1. (2×1)-reconstructed Si(100) carrying one H on every dimer atom, etch step (*Si)2(*SiH)SiF + HF(g) + NH3(g) → (*Si)2SiF2 + *SiH2 + NH3(g) (HF breaking the Si-Si dimer bond, with NH3 as the proton's relay), 1.18 nm² surface cell: ωB97M-V//r2SCAN+rVV10 (remark: r2SCAN+rVV10 missed its lab check on barriers; a higher saddle may lie on the way; the saddle covers only a later part of the step) activation barrier (from the adsorbed state) 0.47 eV, transition-state energy (relative to the separated reactants) -0.46 eV
2. Si₃N₄(0001) (β phase) covered by NH₂ at 6.0 per nm² and NH at 6.0 per nm², etch step (*N)2(*NH)Si(NH2) + H2O(g) → (*N)2Si(NH2)(OH)···*NH2 (H2O adding across the Si-N back bond (to *NH)), 1.50 nm² surface cell: RPBE//r2SCAN+rVV10 (remark: r2SCAN+rVV10 missed its lab check on barriers) activation barrier (from the adsorbed state) 2.33 eV, transition-state energy (relative to the separated reactants) 2.20 eV, reverse barrier 0.51 eV
3. clean TiN(100) surface, reaction [CH3O]* + Ru(EtCp)2 → EtCp* + [CH3O]Ru(EtCp) (Ru(EtCp)2 = bis(ethylcyclopentadienyl)ruthenium) at a full inhibitor layer of trimethoxy(propyl)silane (bound by Si(nPr)(OMe)3 → SiC5H13O2* + CH3O*; 1.7 per nm²), 1.78 nm² supercell: optB88-vdW//r2SCAN+rVV10 (remark: not checked against measurements; from a constrained structure, not a true saddle; its electronic state is in doubt) activation barrier (from the adsorbed state) 6.09 eV
4. clean molybdenum (110) surface, reaction Mo(NMe2)4 → C8H23MoN4* + H* (by C-H scission; Mo(NMe2)4 = tetrakis(dimethylamido)molybdenum) at a full inhibitor layer of aniline (bound by aniline → C6H6N* + ½ H2; 2.6 per nm²), less one molecule per cell,, 1.54 nm² supercell: rev-vdW-DF2//r2SCAN+rVV10 (remark: not checked against measurements; its electronic state is in doubt) activation barrier (from the adsorbed state) 0.60 eV
5. clean copper (111) surface, reaction Ru(EtCp)(dmpd) → Ru(dmpd)* + EtCp* (Ru(EtCp)(dmpd) = (2,4-dimethylpentadienyl)(ethylcyclopentadienyl)ruthenium), 0.88 nm² supercell: RPBE//r2SCAN+rVV10 (remark: r2SCAN+rVV10 missed its lab check on barriers; crowded by its periodic images; the saddle covers only part of the step) activation barrier (from the adsorbed state) 2.41 eV, transition-state energy (relative to the separated reactants) 2.93 eV
6. silanol-terminated SiO₂(101) in the α-cristobalite structure, αOH = 4.9 OH/nm² (single silanols only), reaction O-MoCl4* + iPrOH → O-MoCl3(OiPr)* + HCl (co-reactant's ligand exchange; following O-H* + MoCl5 → O-MoCl4* + HCl; the grafted Mo is bonded to one O of the surface), 1.63 nm² surface cell: HSE06-D3(BJ)//r2SCAN+rVV10 with a ωB97M-V cluster correction (remark: r2SCAN+rVV10 missed its lab check on barriers) activation barrier (from the adsorbed state) 0.97 eV, transition-state energy (relative to the separated reactants) -0.18 eV, reverse barrier (from the adsorbed products) 0.07 eV, overall barrier (largest rise from any state to a later one, desorption included) 1.19 eV
7. Si₀.₅Ge₀.₅(100)-2×1 surface with one hydrogen atom bonded to each end of every dimer, reaction Ge-H* + aniline → Ge-NHPh* + H2, 1.22 nm² supercell: optB88-vdW//r2SCAN+rVV10 (remark: r2SCAN+rVV10 missed its lab check on barriers; from a constrained structure, not a true saddle; one random arrangement of the alloy) activation barrier (from the adsorbed state) 1.96 eV, transition-state energy (relative to the separated reactants) 1.45 eV
8. glassy CaMgSi₂O₆, reaction Mg-O + H2O → Mg-OH + H-O of one molecule with one Mg-O bond, at one 1.97 Å bond picked as typical, with the attacked Mg bonded to 6 O, and the leaving O to 1 Si, 1 Mg and 1 Ca at angles of 101° and 129° to the bond: PBE0-D3(BJ) on r2SCAN+rVV10 geometries (remark: barely checked against measurements; a learned potential made the glass; other bonds change too; probably about 0.2 eV too low, to judge by coupled cluster on molecules; the search is unsure in glasses with a metal; includes the molecule's move from another atom, where it may react more easily; the attacked bond doesn't fully break) activation barrier (from the molecule's lowest state beside the bond) 1.39 eV
9. clean (1̄11) facet of monoclinic HfO₂, reaction HfCl4 → HfCl3* + Cl* (dissociative adsorption), 1.31 nm² surface cell: HSE06-D3(BJ)//r2SCAN+rVV10 (remark: r2SCAN+rVV10 missed its lab check on barriers; a lower path may exist) activation barrier (from the adsorbed state) 0.76 eV, transition-state energy (relative to the separated reactants) -2.96 eV, reverse barrier 0.45 eV
10. amorphous WO₃ with an OH density of 4.1 nm⁻², as a model of native W oxide, reaction HfCp(OMe)3 → Hf(C5H5)(OMe)2* + OMe* (HfCp(OMe)3 = (cyclopentadienyl)trimethoxohafnium), 1.46 nm² supercell: ωB97M-V//r2SCAN+rVV10 (remark: r2SCAN+rVV10 missed its lab check on barriers; a lower path may exist; a structure isn't fully relaxed; one patch of a glass that a learned potential made; other bonds change too; the adsorbed molecule has a nearly broken bond) activation barrier (from the adsorbed state) 0.49 eV
11. Ru(0001) with 1.0×10¹⁴ Cl/cm² on its terrace, etch step *RuCl2 + *Cl → RuCl3(g) (the Ru is an adatom, and takes Cl from the terrace), 1.01 nm² surface cell: rev-vdW-DF2//r2SCAN+rVV10 (remark: not checked against measurements; its electronic state is in doubt; the products lie above the transition state; the saddle covers only part of the step; the saddle may be that of another motion) activation barrier 0.69 eV
12. amorphous Al₂O₃ with 7.2 OH per 100 Å² of surface, reaction O-H* + SiMe3(OMe) → O-SiMe3* + MeOH (SiMe3(OMe) = methoxytrimethylsilane), 1.11 nm² supercell: ωB97M-V//r2SCAN+rVV10 (remark: r2SCAN+rVV10 missed its lab check on barriers; crowded by its periodic images; one patch of a glass that a learned potential made; the slab has a lower form) activation barrier (from the adsorbed state) 1.37 eV, transition-state energy (relative to the separated reactants) 0.09 eV
13. Cu₂O(100) model of the Cu native oxide, with 5.6 bridging OH sites per nm², reaction OH* + aniline → NHPh* + H2O, 1.43 nm² supercell: r2SCAN+rVV10 (remark: this method missed its lab check on barriers) activation barrier (from the adsorbed state) 0.64 eV, transition-state energy (relative to the separated reactants) -0.27 eV
14. clean Ge(001)-2×1, reaction 2 P (top layer) → P2(g) + a dimer vacancy (desorption of a group V dimer) at the two atoms of one dimer (bare P and bare P), 2.56 nm² cell: HSE06-D3(BJ)//r2SCAN+rVV10 (remark: not checked against measurements; its electronic state is in doubt; no saddle was found) activation barrier 4.64 eV
15. α phase of the clean GaAs(001)-c(4×4) surface, reaction Zn(CH3)2(g) → ZnCH3* + CH3* (dissociative adsorption; ZnCH3 goes to the Ga atom and CH3 to the As atom) at the two atoms of one dimer (bare Ga and bare As), at the center dimer of a dimer block, 1.28 nm² supercell: r2SCAN+rVV10 (remark: this method missed its lab check on barriers; a barrierless path may exist; a lower path may exist) activation barrier (from the adsorbed state) 0.56 eV, transition-state energy (relative to the separated reactants) 0.10 eV, reverse barrier (from an intermediate) 1.28 eV, overall barrier (largest rise from any state to a later one) 0.56 eV
16. bare W(110), reaction SiMe3* → SiMe2* + Me* (further dissociation; following SiMe3(NMe2) → SiMe3* + NMe2*; the grafted Si is bonded to three W of the surface), 1.13 nm² cell: r2SCAN+rVV10 (remark: not checked against measurements) activation barrier 0.48 eV, reverse barrier 0.45 eV
17. hydrogenated amorphous silicon carbide (SiC:H) with 42% H (modelled as Si40C44H60), reaction Si-Si + H2O → Si-OH + H-Si of one molecule with one Si-Si bond, at the bond with the lowest transition state found: r2SCAN+rVV10 (remark: barely checked against measurements; the glass is a bond-switching model; probably about 0.2 eV too low, to judge by coupled cluster on molecules) activation barrier (from the molecule's lowest state beside the bond) 1.70 eV
18. RuAl(110) with 4.0 Cl per square nanometre adsorbed on its terrace, etch step *AlCl2 + *Cl → AlCl3(g) (the Al is an adatom, and takes Cl from the terrace), 1.00 nm² surface cell: rev-vdW-DF2//r2SCAN+rVV10 (remark: not checked against measurements; its electronic state is in doubt; r2SCAN+rVV10's magnetism here may be an artefact) activation barrier 0.27 eV, reverse barrier (from the adsorbed products) 0.10 eV, overall barrier (largest rise from any state to a later one, desorption included) 2.28 eV
19. GaN(0001), with OH on three in four of the top Ga atoms and H2O on the rest, reaction O-H* + HfCl4 → O-HfCl3* + HCl (first ligand exchange), 1.05 nm² surface cell: RPBE//r2SCAN+rVV10 (remark: r2SCAN+rVV10 missed its lab check on barriers; other bonds change too; the polar slab has an unscreened field) activation barrier (from the adsorbed state) 0.91 eV, transition-state energy (relative to the separated reactants) 0.78 eV, reverse barrier (from the adsorbed products) 0.94 eV